DFT results

When brittle cleavage along a (100) sheet of Ca solutes occupying Mo lattice sites in Mo [No. 229] (Γ_Ca = 2.52 nm⁻² (1 per 4 primitive 2D cells), cell charge q = 0, cleaved between atomic planes spaced by 1.58 Å) is calculated with r²SCAN (remark: r2SCAN probably overstates the clean faces' magnetism), the rigid separation energy in the large-separation limit is 6.201 J/m2.
When brittle cleavage along a (111) sheet of Li solutes occupying Ir lattice sites in Ir [No. 225] (Γ_Li = 3.91 nm⁻² (1 per 4 primitive 2D cells), cell charge q = 0, cleaved between atomic planes spaced by 2.22 Å) is calculated with r²SCAN, the rigid decohesion energy at an opening of 0.25 Å is 0.519 J/m2, the rigid decohesion energy at an opening of 0.45 Å is 1.293 J/m2, the rigid decohesion energy at an opening of 0.65 Å is 2.095 J/m2, the rigid decohesion energy at an opening of 0.9 Å is 2.968 J/m2, the rigid decohesion energy at an opening of 1.4 Å is 4.136 J/m2 and the rigid decohesion energy at an opening of 2.2 Å is 4.898 J/m2.
We ran r²SCAN on cleavage on the (001) plane of PdSi [Pnma] (MnP-type structure, axes b < a < c, cut between atomic planes 0.89 Å apart, with Si outermost on both sides) and found that its rigid decohesion energy at an opening of 1.05 Å is 2.052 J/m2, its rigid decohesion energy at an opening of 1.4 Å is 2.619 J/m2, its rigid decohesion energy at an opening of 1.9 Å is 3.130 J/m2, its rigid decohesion energy at an opening of 2.6 Å is 3.428 J/m2, its rigid decohesion energy at an opening of 3.6 Å is 3.562 J/m2 and its rigid separation energy in the large-separation limit is 3.617 J/m2.
When (111) cleavage of BP [No. 216] (interlayer spacing 1.96 Å at the cut, B termination on one face and P on the other) is calculated with r²SCAN, the rigid decohesion energy at an opening of 1.05 Å is 3.431 J/m2, the rigid decohesion energy at an opening of 1.4 Å is 4.379 J/m2, the rigid decohesion energy at an opening of 1.9 Å is 5.126 J/m2, the rigid decohesion energy at an opening of 2.6 Å is 5.545 J/m2 and the rigid decohesion energy at an opening of 3.6 Å is 5.655 J/m2.
We ran r²SCAN on brittle cleavage along a (111) sheet of As solutes occupying Si lattice sites in Si [No. 227] (As coverage of the plane 7.8 atoms nm⁻² or 1 per primitive 1×1 cell, no net cell charge, cleavage through a 2.36 Å interlayer gap) (remark: the guests' form in the crystal is probably only metastable) and found that its rigid separation energy in the large-separation limit is 0.640 J/m2.
When cleavage fracture along a (100) sheet of He_i defects in Cu [No. 225] (Γ_He = 3.92 nm⁻² (1 per 4 primitive 2D cells), cell charge q = 0, cleaved between atomic planes spaced by 1.79 Å) is calculated with r²SCAN, the rigid decohesion energy at an opening of 2.2 Å is 1.801 J/m2 and the rigid separation energy in the large-separation limit is 2.039 J/m2.